## monoclinic TlTe [C2/c, no. 15], Si$_{\mathrm{Tl}}$ defect, 1 of 16 replaced
PBEsol results
cell parameter a: 14.25 angstrom
b lattice parameter: 12.84 angstrom
c-axis length: 6.079 angstrom
avg. dopant–NN distance (10 neighbors): 3.369 angstrom
per-atom volume change ΔV/V$_{0}$: 0.071 %

## tetragonal PtRh$_{2}$Mg [P4/mmm, no. 123], Ca$_{\mathrm{Mg}}$ defect, 1 of 8 replaced
r2SCAN results
cell parameter a: 3.891 angstrom
c-axis length: 3.891 angstrom
avg. dopant–NN distance (12 neighbors): 2.813 angstrom
per-atom volume change ΔV/V$_{0}$: 1.462 %

## Ag$_{6}$CaSr$_{2}$, film with its surfaces parallel to the (10$\bar{1}$0) planes, ~7 Å thick ({11-20} of the parent hexagonal lattice)
PBEsol results
cell parameter a: 3.832 angstrom
b lattice parameter: 8.160 angstrom
average nearest-neighbor distance: 2.868 angstrom
thickness d from the bottommost to the topmost atom: 4.614 angstrom

## rhombohedral Cd$_{6}$S$_{4}$SeTe [R3, no. 146], Hg$_{\mathrm{Cd}}$ defect (next to 3 S and 1 Se), 1 of 12 replaced
r2SCAN results
cell parameter a: 7.394 angstrom
c-axis length: 20.90 angstrom
avg. dopant–NN distance (4 neighbors): 2.635 angstrom
per-atom volume change ΔV/V$_{0}$: 0.245 %

## monoclinic SnIn$_{2}$Br$_{2}$I$_{2}$ [C2/m, no. 12]
HSE06 results
cell parameter a: 16.28 angstrom
b lattice parameter: 4.426 angstrom
c-axis length: 8.302 angstrom
ρ$_{calc}$: 4.614 g/cm3
average nearest-neighbor distance: 3.145 angstrom
β (conventional cell): 113.6 deg

## trigonal Al$_{5}$GaAs$_{3}$Sb$_{3}$ [P3m1, no. 156], Ge$_{\mathrm{As}}$ defect (next to 1 Al and 3 Ga), 1 of 12 replaced
r2SCAN results
cell parameter a: 4.180 angstrom
c-axis length: 20.68 angstrom
avg. dopant–NN distance (4 neighbors): 2.459 angstrom
per-atom volume change ΔV/V$_{0}$: -0.059 %

## rhombohedral Y$_{5}$N [R$\bar{3}$m, no. 166]
r2SCAN results
cell parameter a: 3.537 angstrom
c-axis length: 44.76 angstrom
ρ$_{calc}$: 4.709 g/cm3
average nearest-neighbor distance: 2.988 angstrom
shortest interatomic distance: 2.438 angstrom

## tetragonal Ti$_{2}$LaBa$_{2}$O$_{7}$ [I4/mmm, no. 139]
PBEsol results
cell parameter a: 3.951 angstrom
c-axis length: 20.92 angstrom

## TiNb7 [I4/mmm], Hf substituting for Nb (site 1 of 3), 1 in 28
r2SCAN results
cell parameter a: 4.679 angstrom
c-axis length: 13.18 angstrom
avg. dopant–NN distance (8 neighbors): 2.930 angstrom
per-atom volume change ΔV/V$_{0}$: 0.698 %

## orthorhombic PtZr$_{2}$Si$_{2}$ [Immm, no. 71]
r2SCAN results
cell parameter a: 3.798 angstrom
b lattice parameter: 5.389 angstrom
c-axis length: 8.265 angstrom

## tetragonal In$_{3}$CuPd$_{12}$ [P4/mmm, no. 123], Cd$_{\mathrm{Pd}}$ defect (site 1 of 5), 1 of 24 replaced
r2SCAN results
cell parameter a: 4.033 angstrom
avg. dopant–NN distance (12 neighbors): 2.763 angstrom
per-atom volume change ΔV/V$_{0}$: 0.838 %

## wolframite NbInO$_{4}$, Sr$_{\mathrm{Nb}}$ defect, 1 of 4 replaced
r2SCAN results
cell parameter a: 5.073 angstrom
b lattice parameter: 5.878 angstrom
c-axis length: 5.320 angstrom
avg. dopant–NN distance (6 neighbors): 2.468 angstrom
per-atom volume change ΔV/V$_{0}$: 9.294 %

## monoclinic InNa$_{5}$S$_{4}$ [P2$_{1}$/m, no. 11]
r2SCAN results
cell parameter a: 6.769 angstrom
b lattice parameter: 8.767 angstrom
c-axis length: 7.822 angstrom

## Zn$_{5}$Pd$_{6}$Y, film with its surfaces parallel to the (010) planes, thickness ≈ 12 Å, indexed as {110} in the underlying tetragonal cell
PBEsol results
cell parameter a: 4.066 angstrom
b lattice parameter: 7.083 angstrom
average nearest-neighbor distance: 2.641 angstrom
thickness d from the bottommost to the topmost atom: 10.64 angstrom

## TaPt3Se6Te2 [P3m1]
r2SCAN+D3(BJ) results
cell parameter a: 3.731 angstrom
c-axis length: 23.07 angstrom

## tetragonal CdK$_{2}$GeO$_{4}$ [I$\bar{4}$, no. 82], In$_{\mathrm{Ge}}$ defect, 1 of 4 replaced
r2SCAN results
cell parameter a: 5.993 angstrom
c-axis length: 7.524 angstrom
avg. dopant–NN distance (4 neighbors): 2.028 angstrom
per-atom volume change ΔV/V$_{0}$: 1.929 %

## orthorhombic CaSr$_{5}$ [Pmmn, no. 59]
r2SCAN results
cell parameter a: 6.216 angstrom
b lattice parameter: 12.57 angstrom
c-axis length: 8.333 angstrom
ρ$_{calc}$: 2.439 g/cm3
average nearest-neighbor distance: 4.121 angstrom
shortest interatomic distance: 4.114 angstrom

## Cd3ZnSe4 [P-43m]
r2SCAN results
cell parameter a: 6.018 angstrom

## tetragonal NiRu$_{3}$Co$_{4}$ [P$\bar{4}$m2, no. 115]
PBEsol results
cell parameter a: 3.558 angstrom
c-axis length: 7.210 angstrom
ρ$_{calc}$: 10.87 g/cm3
average nearest-neighbor distance: 2.513 angstrom
mean Ru–neighbor distance (12 nearest neighbors): 2.532 angstrom

## HfZr2TiN4 [C2/m]
r2SCAN results
cell parameter a: 10.55 angstrom
b lattice parameter: 3.177 angstrom
c-axis length: 5.503 angstrom

## TaIr [Pmma], Nb substituting for Ta (site 2 of 2), 16.7% Nb
r2SCAN results
cell parameter a: 13.78 angstrom
b lattice parameter: 2.861 angstrom
c-axis length: 4.827 angstrom
avg. dopant–NN distance (12 neighbors): 2.824 angstrom
per-atom volume change ΔV/V$_{0}$: 0.038 %

## orthorhombic ordered CuIn$_{0.5}$Ga$_{0.5}$O$_{2}$ [Imm2, no. 44], S$_{\mathrm{O}}$ defect (site 4 of 4), 1 of 16 replaced
r2SCAN results
cell parameter a: 3.157 angstrom
b lattice parameter: 23.25 angstrom
c-axis length: 5.523 angstrom
avg. dopant–NN distance (4 neighbors): 2.282 angstrom
per-atom volume change ΔV/V$_{0}$: 3.338 %

## Ta2SnO6 [C2/c]
HSE06 results
cell parameter a: 17.27 angstrom
b lattice parameter: 4.866 angstrom
c-axis length: 5.566 angstrom
β (conventional cell): 91.59 deg

## hexagonal Al$_{3}$FeZr$_{3}$Si$_{2}$ [P$\bar{6}$2m, no. 189]
r2SCAN results
cell parameter a: 6.597 angstrom
c-axis length: 3.930 angstrom